Simulation summary

With r2SCAN+rVV10, we obtain for the orthorhombic Li2PdO2(001)/tetragonal InGaAs2(001) [zincblende (100)] interface a work of separation of 0.718 J/m^2, a shortest film–substrate distance of 1.97 Å and an interface dipole potential of -1.28 eV. Calculations on a film of hexagonal TaGe2(10-10) on cubic NaF(100) with r2SCAN+rVV10 with HSE06 band edges (remark: this method failed a lab check: a barrier's change between two metals on one substrate) yield a barrier height Φ_Bn of 2.17 eV and a barrier height Φ_Bp of 6.67 eV. Calculations on the rhombohedral B6O(10-11)/orthorhombic BiInO3(100) interface with r2SCAN+rVV10 yield a work of separation of 3.01 J/m^2, a shortest film–substrate distance of 1.43 Å and an interface dipole potential of 0.710 eV. Calculations on the cubic BaO(100)/orthorhombic Rb2S3(010) interface with r2SCAN+rVV10 yield a work of separation of 0.401 J/m^2, a shortest film–substrate distance of 2.84 Å and an interface dipole potential of 0.440 eV. With a dielectric-dependent hybrid+SOC, we obtain for the β-Al0.25In0.25Ga1.5O3/β-AlGaO3 interface (substrate: β-Al0.5Ga1.5O3(001)) (remark: this method failed a lab check: barrier for holes) a valence-band edge of β-Al0.25In0.25Ga1.5O3 above that of β-AlGaO3 of 0.120 eV. Calculations on the 2D heterostructure MoSi2N4/WSeS with r2SCAN+rVV10 with HSE06 band edges yield a conduction-band edge of MoSi2N4 above that of WSeS of 0.418 eV. Calculations on cubic ZnSe(110) grown on tetragonal AlGaAs2(100) [zincblende (110)] with r2SCAN+rVV10 with HSE06 band edges yield a valence-band edge of ZnSe above that of AlGaAs2 of -0.869 eV and a conduction-band edge of ZnSe above that of AlGaAs2 of -0.277 eV. Calculations on TeO2 on TiNBr with HSE06 with r2SCAN's spin-orbit shift yield a calculated band gap of TiNBr of 1.60 eV and a calculated band gap of TeO2 of 3.67 eV.